Q: What does rVV10 give for alpha-CO (0.5 GPa) (remark: doubtful: two programs disagree under rVV10)?
A: The volume is 18.4 Å³/atom.

Task: estimate the r2SCAN result for Ruddlesden-Popper Ba2ZrO4.
Answer: static dielectric constant 35.5

Task: estimate the PBEsol result for NaCuMgSnSe4 [I-4].
Answer: elastic constant C13 38.10 GPa, elastic constant C33 61.05 GPa, elastic constant C44 11.25 GPa, Poisson's ratio (Hill average) 0.384, longitudinal speed of sound in a polycrystal 3.701 km/s and transverse speed of sound in a polycrystal 1.608 km/s

Task: estimate the PBEsol result for BaPbWO6 [P312].
Answer: static dielectric constant 26.3

Task: estimate the HISS result for PdZnSb2 [P-3m1].
Answer: volume 21.4 Å³/atom

Task: estimate the r2SCAN result for MgZnO2 [P-4m2] (under biaxial strain of +2% in the (001) plane, other dimensions fixed).
Answer: mean distance to the nearest neighbour 1.995 Å, shortest distance from O to its first shell of neighbours 1.989 Å and longest distance from O to its first shell of neighbours 2.007 Å

Q: What does PBEsol give for KGeF3 [P21/m]?
A: The mean electronic relative permittivity is 2.503 and the long-wavelength refractive index (mean over directions) is 1.582.

Q: What does r2SCAN give for Mn2AlB2 MAB phase?
A: The longest distance from Mn to its first shell of neighbours is 2.159 Å.

Q: What does HSE06 give for Li2TiN2 [P-3m1]?
A: The calculated smallest direct gap is 2.595 eV.

Q: What does r2SCAN+D3(BJ)+SOC give for ScGa4AlSb6 [P3m1]?
A: The volume is 29.6 Å³/atom.

Task: estimate the r2SCAN result for Ba3Mn2S6 [I4/mmm].
Answer: volume 25.6 Å³/atom

Task: estimate the GFN1-xTB (tight binding) result for ZrMoSe4 [P-6m2] (remark: doubtful: it relaxed to a cell whose proportions differ from the given one's by over 8%).
Answer: bulk modulus 45 GPa

Task: estimate the HSE06 result for Ti2HfRh3 [P4/mmm].
Answer: volume 15.5 Å³/atom

Q: What does PET-MAD-S 1.6 (machine-learned potential) give for BiTeF [P63mc] (ε_biax = -2% in the (0001) plane) (remark: without LO-TO splitting)?
A: The highest zone-center phonon frequency is 221 cm-1.

Task: estimate the AM05 result for FePtNi [I4mm] (+1.6% biaxial strain in the (110) plane).
Answer: density of states within about 0.2 eV of the Fermi level 0.821 states/eV per atom, mean Fermi velocity 3.943 10⁵ m/s, spin polarisation near the Fermi level -50.52 % and largest spin moment on one atom 2.878 μB

Task: estimate the rVV10 result for CoSb2-type IrN2 (+2.4% [010] uniaxial strain).
Answer: calculated smallest direct gap 1.071 eV

Q: What does HISS give for AgTlInAlF6 [F-43m]?
A: The mean electron effective mass is 0.52 m_e.

Task: estimate the r2SCAN+D3(BJ) result for YHCl2 [P63/mmc] (keeping the LaHCl2 lattice) (remark: without LO-TO splitting).
Answer: highest zone-center phonon frequency 910 cm-1

Q: What does HSE06 give for YPd7 [Fm-3m]?
A: The density of states within about 0.2 eV of the Fermi level is 0.664 states/eV per atom, the shear modulus (Hill average) is 35.44 GPa, the Young's modulus (Hill average) is 98.41 GPa, the elastic constant C11 is 161.3 GPa, the elastic constant C12 is 139.8 GPa and the elastic constant C44 is 74.11 GPa.

Task: estimate the HSE06 result for Mg3ZnGe4O12 [C2] (remark: doubtful: it includes the strain energy of another functional's geometry).
Answer: energy of mixing from MgGeO3 and ZnGeO3 in the C2/c structure 1.624 meV/atom

Task: estimate the r2SCAN+D4 result for MgK2ZnH5F [I4mm].
Answer: hole mass (harmonic mean over directions) 0.530 m_e and highest zone-centre vibration of the computed cell 1426 cm⁻¹

Q: What does r2SCAN give for tetragonal HfO2 (+4.5% uniaxial deformation along [001], cell otherwise fixed)?
A: The energy relative to the unstrained cell is 18.35 meV/atom and the uniaxial stress, positive in tension is 11.39 GPa.

Task: estimate the PBEsol result for GaIn2Sb3 [P3m1].
Answer: elastic Debye temperature 208.4 K

Q: What does r2SCAN+SOC give for NiAs-type SnCu (ε_biax = +1% in the (0001) plane)?
A: The calculated band gap is 0.00 eV.

Q: What does HSE06 give for Hf4ZnInN2 [P-6m2]?
A: The density of states within about 0.2 eV of the Fermi level is 0.270 states/eV per atom.

Task: estimate the r2SCAN result for BaSrBiF [P4/nmm].
Answer: formation energy -2.15 eV/atom

Task: estimate the PBEsol result for RbBrF6 [R-3m].
Answer: formation energy -1.60 eV/atom

Task: estimate the PBEsol result for Ta5NbCd3Ag [Amm2].
Answer: formation energy 0.14 eV/atom

Q: What does HSE06 give for CaAuSi3 [I4mm]?
A: The volume is 18.5 Å³/atom.

Q: What does HSE06 give for In2B3N5 [I-4m2]?
A: The calculated band gap is 1.79 eV.

Task: estimate the r2SCAN result for FrCsIn2S4 [C2].
Answer: volume 35.9 Å³/atom

Task: estimate the HISS result for LuCu4In [F-43m].
Answer: calculated band gap 0.00 eV